DFT results

Hf₂S (P6₃/mmc), +2.4% (101̄0) biaxial strain, out-of-plane dimension fixed / HSE12s+SOC / energy relative to the unstrained cell 23.68 meV/atom / mean in-plane stress, positive in tension 7.701 GPa
rock-salt ZnO (Fm3̄m), -1.5% axial strain in the [111] direction / rigid-ion Morse (force field) / energy relative to the unstrained cell 1.935 meV/atom / uniaxial stress, positive in tension -4.527 GPa
orthorhombic perovskite KNbO₃, +1.6% (010) biaxial strain, out-of-plane dimension fixed / PET-OMat-S+D3(BJ) (machine-learned potential) / energy relative to the unstrained cell 6.836 meV/atom / mean in-plane stress, positive in tension 4.877 GPa
monoclinic As₂Se₃, -3% axial strain in the [001] direction / r2SCAN+rVV10 / energy relative to the unstrained cell 5.910 meV/atom / uniaxial stress, positive in tension -2.323 GPa
cristobalite-type AlPO₄ (I4̄), +0.75% axial strain in the [100] direction / DFT (PBEsol) / energy relative to the unstrained cell -0.058 meV/atom / uniaxial stress, positive in tension 0.337 GPa
CaBi (P6₃/mmc), (0001) plane strained biaxially by +0.8% / PET-OMat-S (machine-learned potential) / energy relative to the unstrained cell 1.194 meV/atom / mean in-plane stress, positive in tension 0.647 GPa
CuC₂N₃ (Cmcm), (001) plane strained biaxially by -2% / vdW-DF3-opt1 (remark: doubtful: it relaxed to a cell whose proportions differ from the given one's by over 8%) / energy relative to the unstrained cell 2.016 meV/atom / mean in-plane stress, positive in tension -0.794 GPa
Ag₂TlBiCl₆ (R3), (0001) plane strained biaxially by +3% / r2SCAN+SOC / energy relative to the unstrained cell 4.104 meV/atom / mean in-plane stress, positive in tension 0.794 GPa
CaAl2O4 (P21/m), +2.4% uniaxial strain along [100] / r2SCAN-L / energy relative to the unstrained cell 6.689 meV/atom / uniaxial stress, positive in tension 8.986 GPa
D022 VPd3 (I4/mmm), +1% biaxial strain in the (001) plane / MEAM (force field) / energy relative to the unstrained cell 1.066 meV/atom / mean in-plane stress, positive in tension 1.196 GPa
MgBi4O8 (P-1), +1% biaxial strain in the (001) plane / r2SCAN meta-GGA / energy relative to the unstrained cell 1.566 meV/atom / mean in-plane stress, positive in tension 1.629 GPa
ScAl₂CNO (R3̄m), +1.5% axial strain in the [112̄0] direction / r2SCAN+rVV10 / energy relative to the unstrained cell 2.599 meV/atom / uniaxial stress, positive in tension 4.978 GPa
ZrS₃ (P2₁/m), -1.5% axial strain in the [010] direction / PET-OMat-S+D3(BJ) (machine-learned potential) / energy relative to the unstrained cell 1.905 meV/atom / uniaxial stress, positive in tension -2.051 GPa
MgAlIn₂ (I4̄m2), (001) plane strained biaxially by -3% / LAK (remark: doubtful) / energy relative to the unstrained cell 7.867 meV/atom
Cr₂Co (Fd3̄m), (111) plane strained biaxially by -0.5% / PET-MAD-S 1.6 (machine-learned potential) / energy relative to the unstrained cell 0.760 meV/atom / mean in-plane stress, positive in tension -2.124 GPa
AgGaGeSe₄ (I4̄), +2.4% axial strain in the [100] direction / SCAN+rVV10 / energy relative to the unstrained cell 1.549 meV/atom / uniaxial stress, positive in tension 0.818 GPa